Computed values

crystal & space group & case & functional & remark & result \\
\hline
Zn2NF & Pna21 & - & r2SCAN & signs depend on the cell's orientation & piezoelectric stress coefficient (e15) -0.11 C/m²; piezoelectric stress coefficient (e24) -0.10 C/m²; piezoelectric stress coefficient (e31) 0.35 C/m²; piezoelectric stress coefficient (e32) 0.33 C/m²; piezoelectric stress coefficient (e33) 0.47 C/m² \\
LaAgSb2 & No. 129 & - & PBEsol with spin–orbit coupling & - & superconducting temperature at other mu star (0.10) 0.00 K; superconducting temperature at other mu star (0.16) 0.00 K \\
ZnGaSnSb3 & No. 44 & electrons in the conduction band & r²SCAN with spin–orbit coupling & The undoped crystal's own electrons and holes change the coefficient by 10 μV/K or more up to 10¹⁹ per cm³ at 300 K, up to 10¹⁹ at 600 K and up to 10²⁰ at 900 K, and the second set's often at heavier doping and lower temperature too. Those values hang on the gap, and on giving electrons and holes the same relaxation time. r2SCAN can close a real gap & Seebeck coefficient at 300 K (doping 1e+18 per cm³) -114 μV/K; Seebeck coefficient at 300 K (doping 1e+19 per cm³) -191 μV/K; Seebeck coefficient at 300 K (doping 1e+20 per cm³) -88 μV/K \\
Sn3O4 & No. 55 & electrons in the conduction band & HSE06 with spin–orbit coupling & - & highest power factor over relaxation time (300 K) 25 ×10¹⁰ W/(m K² s); highest power factor over relaxation time (600 K) 50 ×10¹⁰ W/(m K² s); highest power factor over relaxation time (900 K) 74 ×10¹⁰ W/(m K² s) \\